- monoclinic ZrO2 in P21/c, Al–Hf defect pair (Al_Zr–Hf_Zr), charge 0, spin 1/2, about C1 symmetry, nucleus: Zr with 7 O at 2.03 to 2.33 Å, 2.33 Å from the atom with the most spin: PBEsol on HSE06 geometries (remark: a lower, rearranged state exists; the isotropic part is numerically unsure by about 3 MHz; the isotropic part lacks core polarization) isotropic component of the ⁹¹Zr hyperfine tensor 7.38 MHz